Simulation summary

According to r2SCAN+rVV10, a single Ni adatom at a close-packed step of Au(100) (remark: this method missed its lab check on barriers) has a diffusion barrier for hops on the terrace above the step of 0.919 eV, a step-edge diffusion barrier (hopping along the step's foot) of 0.604 eV, an E_hop for descent over the step (from the upper edge) of 1.109 eV, an additional step-edge barrier for hopping down, taken as descent saddle energy minus terrace saddle energy of 0.176 eV, a step-descent barrier by exchange, from the upper step edge of 0.337 eV and a step-edge (Ehrlich–Schwoebel) barrier for interlayer exchange, descent saddle minus terrace saddle of -0.595 eV.